DFT (r2SCAN) run on low-density amorphous structure of InGaZnO₄ at 5.24 grams per cubic centimetre, In atom (bonded to 5 O at 2.04 to 2.64 Å), pristine, quenched model 4 (remark: such values missed their lab check, which had only other elements; a learned potential made the glass) finished: quadrupole coupling constant C_Q of ¹¹⁵In = -269 MHz, electric-field-gradient (EFG) asymmetry η = 0.78